Computed values

Formula  System  Method  Remark  Result
amorphous mixed oxide of indium, gallium and zinc in the atomic proportions 3:2:1  In atom (bonded to 6 O; 2.81 Å from the defect) at interstitial H (charge -1; as a hydroxyl; nearest metals Ga at 2.6 Å, In at 2.7 Å, In at 2.8 Å, In at 3.0 Å and In at 3.4 Å)  DFT-r2SCAN  such values missed their lab check, which had only other elements; a learned potential made the glass; it may ionize in a larger cell; metals trap two of the electrons, and in HSE06 such forms are almost never as stable as charge +1  quadrupole coupling C_Q of ¹¹⁵In 248 MHz; field-gradient asymmetry η 0.65
amorphous In-Ga-Zn oxide (In:Ga:Zn = 3:1:1)  In atom (bonded to 5 O; 3.49 Å from the defect) at an O vacancy with one H 4.0 Å away (charge -1; as H on metal; the missing O was bonded to 2 In and 2 Zn; the metals nearest to the vacant site are Ga at 1.6 Å, In at 1.6 Å, Zn at 2.1 Å, Ga at 3.2 Å and Zn at 3.4 Å)  HSE06 on r2SCAN geometries  such values missed their lab check, which had only other elements; a learned potential made the glass; it may ionize in a larger cell; metals trap two of the electrons, and in HSE06 such forms are almost never as stable as charge +1  quadrupole coupling C_Q of ¹¹⁵In 195 MHz